DFT results

Task: estimate the r2SCAN meta-GGA result for a silicon dangling bond (three carbon neighbors) with added hydrogen near the interface between SiO₂ and the (11̄00) face of 4H-SiC (0.3 Å into the 4H-SiC from interface 1) (remark: one site in one model; shallow levels aren't counted; a lower structure may be missing).
Answer: energetically favored charge state across the whole 4H-SiC bandgap 0.00 e